Computed values

r2SCAN gives NiSnTe2 in R-3m a resistivity at 300 K of 17.0 μΩ cm. r2SCAN predicts that Y2Cu3Zn in Cm has a resistivity at 300 K of 40.6 μΩ cm. r2SCAN gives Ta2V4C3N3 in P3m1 a resistivity at 300 K of 66.9 μΩ cm. r2SCAN predicts that Mg2Cu3Zn3 in Amm2 has a resistivity at 300 K of 7.1 μΩ cm. r2SCAN gives TaMoPt6 in P-6m2 a resistivity at 300 K of 27.7 μΩ cm. PBEsol predicts that Ti3WAl4 in C2/m has a resistivity at 300 K of 24.3 μΩ cm. r2SCAN predicts that Nb2C in P-3m1 has a resistivity at 300 K of 23.1 μΩ cm. Measurements on Nb2C (hcp, P63/mmc) find a resistivity of 65 μΩ cm (298 K). PBEsol predicts that LaZnAl3 in I-4m2 has a resistivity at 300 K of 25.8 μΩ cm. r2SCAN predicts that ZrV4W in F-43m (on the lattice of TiV4W) has a resistivity at 300 K of 113.3 μΩ cm. PBEsol gives Pt in Fm-3m (+1% uniaxial strain along [001]) a resistivity at 300 K of 7.9 μΩ cm. As measured, unstrained Pt (Fm-3m) has a resistivity of 10 μΩ cm (bulk). PBEsol gives La2PdCuZn4 in Amm2 a resistivity at 300 K of 40.8 μΩ cm. PBEsol predicts that Zr2MgAl in Cmmm (at the lattice parameters of Zr2ZnAl) has a resistivity at 300 K of 28.9 μΩ cm.